DFT results

bixbyite yttrium oxide, Ca at the Y position complexed with Ge at the Y position (CaY–GeY), charge +1, spin 1/2, on the Y site with 6 O at a mean 2.28 Å and the Y site with 6 O at a mean 2.28 Å, about C1 symmetry, nucleus: Ca with 6 O at 2.32 to 2.60 Å, part of the defect, 2.38 Å from the atom with the most spin by DD-PBE0 on HSE06 geometries (remark: the isotropic part lacks core polarization) => isotropic hyperfine coupling constant a_iso of ⁴³Ca 2.73 MHz, anisotropic ⁴³Ca hyperfine constant b (A∥ = a + 2b) -0.11 MHz